Crystal; Space group; System; Functional; Remark; Result
orthorhombic TiSi; Pnma, No. 62; Os-for-Si substitution (Os_Si); RPBE on r2SCAN geometries; not checked against measurements; defect formation energy of dissolved Os, chemical potentials fixed by bulk Os and bulk Si 1.63 eV
zinc-blende GaAs; -; defect pair of the H interstitial and a S-for-As substitution (H_i–S_As), charge +1, spin 1/2, about C3v symmetry, nucleus: As with 4 Ga at 2.42 to 2.45 Å, 4.57 Å from the atom with the most spin, mean of 3 alike; r2SCAN on HSE06 geometries; "this charge is never the stable one; the isotropic part lacks core polarization; in a test radical the isotropic part was over 25% off the all-electron value"; "⁷⁵As isotropic hyperfine coupling constant a_iso 30.4 MHz; axial component T of the As-75 hyperfine tensor (A∥ = a_iso + 2T) 14.6 MHz"
β-Ga2O3 (C2/m) with Mn on 4.17% of the Ga sites (1.6×10²¹ cm⁻³); -; periodic array of neutral dopants, site beside 6 O, at the undoped r2SCAN lattice, site symmetry m, no spin-orbit coupling; TASK on r2SCAN geometries; "not checked against measurements; another form is close in energy, and other methods may prefer it"; "computed centroid of the third-lowest majority-spin gap impurity band relative to E_VBM 2.44 eV; computed bottom of the third-lowest majority-spin impurity band in the gap (above the valence band edge) 2.37 eV; computed top of the third-lowest majority-spin impurity band in the gap (above the valence band edge) 2.50 eV; degree of filling of the third-lowest majority-spin impurity band in the band gap 0.0 %; share on Mn of the third-lowest majority-spin impurity band in the gap 61 %; share on Mn's neighbors of the third-lowest majority-spin impurity band in the gap 31 %"
reactant complex of the gas-phase abstraction Cu(Me-amd) + Cl → Cu(CH3NC(CH2)NCH3) + HCl; -; "doublet; Me-amd: N,N'-dimethylacetamidinate"; PW6B95-D3(BJ)//ωB97X-D3(BJ); not checked against measurements; H(298 K) − ΣH(free reactants, 298 K) -329.1 kJ/mol
Al4Ca; I4/mmm; interstitial O next to a vacancy of Al, vacancy on the 4e Al site, in a hole beside the vacant site; LAK + defect scattering theory; "not checked against measurements; less reliable, as a host atom has left its site"; orientationally averaged specific residual resistivity (dilute limit) 43.1 μΩ cm per at.%
Si0.5Ge0.5(100)-2×1 with one H saturating the dangling bond of each dimer atom; -; "etch step (*Si)SiH3 + *Ge-H → *Si-*Ge + SiH4(g) (SiH4 leaving, with a neighbour's H; once the site has reacted with 2 H2), Si site with initial bond lengths Si–H 1.48, 1.49, 1.49 Å and Si–Si 2.35 Å, 2.35 Å bond cleaved, 1.22 nm² cell"; r2SCAN+rVV10; one random arrangement of the alloy; "transition-state shift in the cell's outward dipole moment, referenced to the surface before the step 0.03 e Å; q_Hirshfeld(reacting Ge, TS) 0.10 e; q_Hirshfeld(reacting H, TS) -0.08 e"
gaseous MoCl4(OSiMe3); -; name: tetrachloro(trimethylsiloxo)molybdenum; ωB97M-V//ωB97X-D3(BJ); not checked against measurements; adiabatic IP 8.74 eV
manganese-doped wurtzite ZnO (4.17% of cation sites); -; zero external stress, random alloy modelled by one Zn46Mn2O48 SQS; HSE06; not checked against measurements; "a-axis lattice constant 3.255 Å; lattice constant c 5.228 Å"
rutile TiO2; P4_2/mnm, No. 136; Fe-for-Ti substitution (Fe_Ti), total magnetic moment 4 μB for q = 0 and 5 μB for q = -1; HSE06 + one-dimensional multiphonon theory; "depends on the cell's size; the host also self-traps holes; from an extrapolated curve; other routes probably dominate; such values missed their lab check badly, and real capture can be far faster"; "direct multiphonon hole capture cross-section at room temperature, charge state -1 8.8e-18 cm²; direct multiphonon hole capture cross-section at 150 K, charge state -1 9.1e-18 cm²; direct multiphonon hole capture cross-section at 450 K, charge state -1 8.9e-18 cm²; direct multiphonon hole capture coefficient at room temperature for the defect in charge state -1 6.3e-11 cm³/s; activation energy of the hole capture cross section near 300 K for charge state -1 0.00 eV"
an isolated pair of neutral Os and Tl atoms; -; lowest electronic state found, relative to the separate atoms; scalar-relativistic Hartree-Fock; not checked against measurements; "V(r = 0.45 Å) 8075.3 eV; V(r = 0.5 Å) 5595.8 eV; V(r = 0.6 Å) 2895.8 eV; V(r = 0.7 Å) 1617.7 eV; V(r = 0.8 Å) 944.3 eV; V(r = 0.9 Å) 570.3 eV"
GaN (P63mc) with Bi on 1.39% of the N sites (6.1×10²⁰ cm⁻³); -; periodic array of neutral dopants, at the undoped r2SCAN lattice, no spin-orbit coupling; LAK on r2SCAN geometries; not checked against measurements; "change in energy with doping of the lowest level arising from valence band edge splitting -0.075 eV; spectral weight (SW) of the lowest of the levels split from the top of the valence band 82 %; doping shift ΔE_v of the second-lowest-energy component of the split VB edge 1.031 eV; spectral weight of the second-lowest VBM-derived level 10 %"
cubic diamond (C); -; defect pair of S on a lattice site and Al on a lattice site (S_C–Al_C), charge 0, spin 1/2, about Cs symmetry, nucleus: C with 3 C at 1.48 to 1.55 Å and 1 S at 1.71 Å, 1.71 Å from the atom with the most spin, mean of 2 alike; PBEsol on HSE06 geometries; -; "carbon-13 contact hyperfine coupling 131 MHz; axial component b of the carbon-13 hyperfine tensor (A∥ = a + 2b) 16.8 MHz; local spin population from Voronoi analysis 0.157 electrons"